First-principles data

YMnRuC2 (#119), neutral ruthenium vacancy, 25-atom supercell, referenced to the pure elements by r²SCAN (remark: doubtful: it relaxed to a cell whose proportions differ from the given one's by over 8%) -> formation energy 1.2 eV